First-principles data

At the transition-state theory on optB88-vdW//r2SCAN+rVV10 level, the reaction C-H* + RuO4 → C-(RuO4·H)* at a full inhibitor layer of HCOOH (bound by HCOOH + OH* → CHO2* + H2O; 1.4 per nm²), less one molecule per cell, on methylated amorphous SiO$_2$ with 2.8 Si-CH$_3$/nm² and 1.4 OH/nm² (model of SiOCH) (1.45 nm² surface unit cell, gas-phase pressure of 10 Pa) (remark: not checked against measurements; one patch of a glass that a learned potential made; the product can fall back, so it assumes a further step that takes 1 s; the slab may have a lower form; with estimated vibrations) shows a log₁₀ of the net reaction rate per surface site (s⁻¹) at 150 °C, side reactions ignored of -7.5, a log₁₀ of the net reaction rate per surface site (s⁻¹) at 250 °C, side reactions ignored of -6.5 and a log₁₀ of the net reaction rate per surface site (s⁻¹) at 350 °C, side reactions ignored of -7.3. According to HSE06 on r2SCAN+rVV10 geometries, the (10$\bar{1}$0)-plane 180° domain wall of wz-Al$_{0.833}$B$_{0.167}$N (zigzag inversion domain boundary (IDB*), single random configuration of 216 sites) (remark: not checked against measurements) has a domain wall energy density of 245 mJ/m² and a mean areal energy barrier for flat-wall motion over one step of 465 mJ/m².